Y2Pt3GaAl4 (space group P-4m2); DFT (r2SCAN); ε2^inter(3 eV): 9.0; ε2^inter(5 eV): 8.1
La2PdPt3In2 (space group P3m1); DFT (r2SCAN); ε2^inter(3 eV): 10; ε2^inter(5 eV): 8.3
Sr2Pd2Si (space group C2/c); DFT (r2SCAN); ε2^inter(0.5 eV): 53; ε2^inter(0.75 eV): 25; ε2^inter(1 eV): 24; ε2^inter(1.25 eV): 21; ε2^inter(1.5 eV): 17; ε2^inter(2 eV): 14
ScTi2TaN4 (space group P2/m); DFT (r2SCAN); ε2^inter(0.5 eV): 98; ε2^inter(0.75 eV): 26; ε2^inter(1 eV): 12; ε2^inter(1.25 eV): 6.6; ε2^inter(1.5 eV): 4.1; ε2^inter(2 eV): 2.6
Y4InS2 (space group Cmcm); r²SCAN+rVV10; ε2^inter(0.5 eV): 43; ε2^inter(0.75 eV): 36; ε2^inter(1 eV): 22; ε2^inter(1.25 eV): 15; ε2^inter(1.5 eV): 12; ε2^inter(2 eV): 13
BaZn2Al4 (space group Cmmm); DFT (r2SCAN); ε2^inter(0.5 eV): 79; ε2^inter(0.75 eV): 40; ε2^inter(1 eV): 37; ε2^inter(1.25 eV): 39; ε2^inter(1.5 eV): 40; ε2^inter(2 eV): 23
Ti3Co2 (space group P4/mmm); DFT (r2SCAN); ε2^inter(3 eV): 25; ε2^inter(5 eV): 8.1
La6Co2Rh (space group P-31m); r²SCAN+rVV10; ε2^inter(0.5 eV): 42; ε2^inter(0.75 eV): 33; ε2^inter(1 eV): 38; ε2^inter(1.25 eV): 35; ε2^inter(1.5 eV): 25; ε2^inter(2 eV): 16